| formula | symmetry | case | functional | result |
|---|---|---|---|---|
| NiSn(PO4)2 | P21/m | - | r²SCAN+U | highest phonon frequency 1283 cm-1; highest longitudinal phonon frequency at gamma 1280 cm-1; mean phonon frequency 493 cm-1; Debye temperature of the mean phonon frequency 945 K; widest phonon gap 164 cm-1; zero point energy 91.7 meV/atom |
| MnInO3 | P63cm | at 300 K | r²SCAN+U | median free path (heat carriers) 43 nm; median speed (heat carriers) 3.2 km/s; median lifetime (heat carriers) 7.9 ps |